cobalt migration along a Σ5 [001](210) symmetric tilt grain boundary of bcc-Nb was studied in DFT-r2SCAN (remark: this method missed its lab check), where its solute segregation energy from the preferred site in bulk niobium (negative for binding) equals -0.61 eV.